Computed values

[DFT (r2SCAN)] (100) CaGe4O9 surface (C2): ionisation energy = 7.4 eV
[r2SCAN+rVV10] (10-14) InKO2 surface (R-3m): ionisation energy = 4.6 eV
[r2SCAN+U] (011) Mg2MnP2O8 surface (P2_1/c): ionisation energy = 6.3 eV
[DFT (r2SCAN)] NaSb (P21/c), (100) surface: ionisation energy = 3.6 eV
[DFT (r2SCAN)] (10-10) LaSeF surface (P6_3/mmc): ionisation energy = 5.2 eV
[DFT (r2SCAN)] Sr2YNbO6 (P21/c), (111) surface: ionisation energy = 5.8 eV
[r2SCAN+rVV10] (0001) InGeSe3 surface (P-31m): ionisation energy = 6.2 eV
[DFT (r2SCAN)] (102) ZrCuSiAs-type ZnLaAsO surface: ionisation energy = 3.7 eV
[DFT (r2SCAN)] (010) HfCuCsSe3 surface (Cmcm): ionisation energy = 1.4 eV
[DFT (r2SCAN)] (10-1) Ta4Cu2O11 surface (C2/c): ionisation energy = 5.1 eV
[DFT (r2SCAN)] (10-11) Be2CaP2 surface (P-3m1): ionisation energy = 3.9 eV
[DFT (r2SCAN)] (010) PdTl2Se2 surface (Pbam): ionisation energy = 4.4 eV
[DFT (r2SCAN)] (010) Nb2Ba2O7 surface (Cmcm): ionisation energy = 7.2 eV
[DFT (r2SCAN)] (010) ZnMg2S3 surface (Cc): ionisation energy = 6.7 eV
[DFT (r2SCAN)] (111) CsCl-type SrS surface: ionisation energy = 3.9 eV
[r2SCAN+rVV10] (011) Ga2SrSe4 surface (Cccm): ionisation energy = 6.3 eV